Simulation summary

| Crystal | Symmetry | System | Method | Remark | Result |
|---|---|---|---|---|---|
| Dy$_{3}$Se$_{2}$(01-12) slab | R-3m | - | r²SCAN+rVV10 | - | work function 2.9 eV |
| lakargiite (calcium zirconate) | - | - | a search for hops corrected in HSE06 (with a learned potential, which alone relaxed some or all structures) | - | migration barrier for interstitial H along the easiest path, by HSE06 0.542 eV |
| LaGaOS$_{2}$ | Pbcm | - | r²SCAN+rVV10 | - | volume 18 Å³/atom |
| Hf$_{3}$ZnN | Cmcm | - | the RPA on formation and cohesion (on r²SCAN's orbitals) | - | formation energy by the RPA -0.86 eV per atom; cohesive energy by the RPA 5.84 eV per atom |
| HgCd$_{2}$Te$_{2}$S | Cmc2$_{1}$ | - | HSE06 with spin-orbit coupling where it matters, at 300 K | - | density-of-states mass of the holes in HSE06 0.67 mₑ |
| TiCo2B4 | Immm | (110) surface, no spin | r2SCAN | - | surface energy 2.8 J/m2 |
| Cu2CdSiO4 | Pc | - | r2SCAN | - | density 5.84 g/cm³; energy above competing phases 147 meV/atom; cohesive energy 4.64 eV/atom |
| Co$_{2}$CuSn | I4/mmm | - | r2SCAN | - | density 9.38 g/cm³; energy above competing phases 190 meV/atom; cohesive energy 3.96 eV/atom; states at Fermi level 0.57 per eV per atom |
| ZnAl2S4 | Fd-3m | neutral S vacancy | r2SCAN | - | change of the net moment by a vacancy 0.00 μB |
| Bi$_{4}$Ta$_{2}$O$_{11}$ | P-1 | - | an optimally tuned hybrid (PBE-based, with a spin-orbit correction) | - | calculated excess of the least direct gap over the band gap, by the optimally tuned hybrid 0.04 eV |
| ordered MgSe$_{0.5}$S$_{0.5}$ | R3m | - | r²SCAN+rVV10 | - | density 2.74 g/cm³; energy above competing phases 51 meV/atom; cohesive energy 3.89 eV/atom |
| L21 Co$_{2}$TiAl | - | - | r²SCAN, with the LDA for the positron | - | positron lifetime in the perfect crystal 107 ps |
| Zn$_{2}$Ti$_{3}$O$_{8}$ | P4$_{3}$32 | Rh$_{\mathrm{Ti}}$ center | r²SCAN, against HSE06's band edges | - | defect's donor level, below the conduction-band bottom 2.63 eV; defect's acceptor level, above the valence-band top 2.37 eV; defect's deepest level, from the nearer band edge 2.04 eV; peak of the defect's emission 1.64 eV; defect's classical barrier to capture 0.92 eV |
| CaPtSi$_{2}$ | Cmcm | - | r2SCAN | - | magnetic moment 0.0 μB/atom |
| ordered IrSb$_{0.125}$As$_{2.875}$ | Pm | - | r2SCAN | - | volume 20 Å³/atom |
| SbO(PO4) | C2/c | - | an optimally tuned hybrid (PBE-based) | - | tuned share of exact exchange at short range 27.7 %; spread of the Wannier function that it's tuned on 0.82 Å² |
| RhSi$_{15}$C$_{16}$(021) slab | Cm | - | r2SCAN | may be polar | surface energy 2.5 J/m2 |
| Tl$_{5}$CeS$_{4}$ | C2/m | - | r2SCAN | - | shear modulus 11 GPa; Young's modulus 28 GPa |
| Ce-Cu-Ga compound CeCu₄Ga | Cmmm | - | r2SCAN | - | magnetic moment 0.0 μB/atom |
| LiCu$_{2}$Sn(11-20) slab | P6$_{3}$/mmc | - | RPBE | - | adsorption energy of whole CO2 in RPBE -0.25 eV |
| Mg2TaN3 | Cmc21 | - | r2SCAN | - | depth of the self-trapped hole's level 0.59 eV; hole self-trapping energy 0.09 eV |
| Pb2TmSbO6 | C2/c | - | DD-RSH-CAM | 4f levels left out | calculated band gap 4.6 eV |
| Sr$_{11}$MgV$_{24}$O$_{72}$ | Pm | - | HSE06 | - | calculated band gap 4.2 eV |
| KTl$_{3}$Se$_{2}$(201) slab | C2/m | - | r²SCAN+rVV10 | - | surface energy 0.2 J/m2 |